First-principles data

crystal, case, functional, remark, result
Ta_2 supported on β-Si₃N₄ (101̄0) with 4.5 NH₂ per nm² and 4.5 NH per nm², "lowest-energy structure found, unreacted with the surface", HSE06+D3(BJ)//r2SCAN+rVV10, the same calculation in r2SCAN+rVV10 missed its lab check; may include a change of the surface itself; rests on an intact structure that is metastable against reacting with the surface, Eb/n relative to isolated adatoms (positive = attractive) 1.54 eV; energy cost of splitting off one atom as an isolated adatom 3.07 eV; average energy per atom needed to remove all atoms of the cluster from the surface to vacuum as free atoms 3.44 eV
Rh(111)-supported Mn6 cluster, "lowest-energy structure found, unreacted with the surface", r2SCAN+rVV10, this method missed its lab check; the program warned about an electronic state; the slab's magnetism may be an artefact, Eb/n relative to isolated adatoms (positive = attractive) 0.16 eV; energy cost of splitting off one atom as an isolated adatom 0.26 eV; average energy per atom needed to remove all atoms of the cluster from the surface to vacuum as free atoms 3.88 eV; fragmentation energy into adsorbed clusters of 4 and 2 atoms 0.56 eV; fragmentation energy into adsorbed clusters of 3 and 3 atoms 0.37 eV
cluster of 3 silver atoms on hydroxylated monoclinic HfO₂(1̄11) with 2.3 terminal OH per nm² and 2.3 bridging OH per nm², "lowest-energy structure found, unreacted with the surface", r2SCAN+rVV10, this method missed its lab check, Eb/n relative to isolated adatoms (positive = attractive) 0.88 eV; energy cost of splitting off one atom as an isolated adatom 0.81 eV; formation energy per metal atom (reference: bulk metal) 1.42 eV; average energy per atom needed to remove all atoms of the cluster from the surface to vacuum as free atoms 1.75 eV
"Nb_6 on low-temperature (α) cristobalite SiO₂(101), 4.9 F·nm⁻²", "lowest-energy structure found, unreacted with the surface", HSE06+D3(BJ)//r2SCAN+rVV10, the same calculation in r2SCAN+rVV10 missed its lab check; rests on an intact structure that is metastable against reacting with the surface, Eb/n relative to isolated adatoms (positive = attractive) 3.50 eV; average energy per atom needed to remove all atoms of the cluster from the surface to vacuum as free atoms 3.95 eV; fragmentation energy into adsorbed clusters of 4 and 2 atoms 5.41 eV
a 2-atom Zn cluster on monolayer MoS2, "lowest form found, unreacted with the surface", DFT (PBEsol), the same calculation in r2SCAN+rVV10 missed its lab check, Eb/n relative to isolated adatoms (positive = attractive) 0.14 eV; energy cost of splitting off one atom as an isolated adatom 0.29 eV; formation energy per metal atom (reference: bulk metal) 1.28 eV; average energy per atom needed to remove all atoms of the cluster from the surface to vacuum as free atoms 0.30 eV
supported Co cluster (3 atoms) on clean TiO₂(110) in the rutile structure, "lowest-energy structure found, unreacted with the surface", r2SCAN+rVV10, this method missed its lab check; an atom lies within the surface; the lowest form lies wholly beneath the top layer; depends on the slab's thickness, Eb/n relative to isolated adatoms (positive = attractive) -0.13 eV; energy cost of splitting off one atom as an isolated adatom -0.16 eV; average energy per atom needed to remove all atoms of the cluster from the surface to vacuum as free atoms 3.24 eV
monolayer MoSe₂ with an adsorbed Ti_3 cluster, "lowest-energy structure found, unreacted with the surface", r2SCAN+rVV10, this method missed its lab check; rests on an intact structure that is metastable against reacting with the surface, Eb/n relative to isolated adatoms (positive = attractive) 1.01 eV; energy cost of splitting off one atom as an isolated adatom 2.25 eV; formation energy per metal atom (reference: bulk metal) 1.89 eV; average energy per atom needed to remove all atoms of the cluster from the surface to vacuum as free atoms 2.98 eV
Ta_2/1T-PtSe₂ (monolayer), "lowest-energy motif found, surface reactions not excluded", r2SCAN+rVV10, "this method missed its lab check; an atom lies within the surface; it reacts with the surface, and a lower structure may well be missing", Eb/n relative to isolated adatoms (positive = attractive) 0.47 eV